First-principles data

| Formula | System | Theory | Remark | Barrier to migrate 10 Å from its lowest site [eV] |
|---|---|---|---|---|
| additional Bi atom in porous low-k organosilicate (SiCOH) containing two CH3 groups for every three Si | 0 charge state, average over supercells | r²SCAN+rVV10 on r²SCAN geometries | not checked against measurements; the glass is a bond-switching model | 0.16 |
| an extra Rh atom in amorphous SiOₓ with x = 1.5 | charge +1, mean over cells | PBEsol on r²SCAN geometries | not checked against measurements; the glass is a bond-switching model; a lower path may be missing | 3.22 |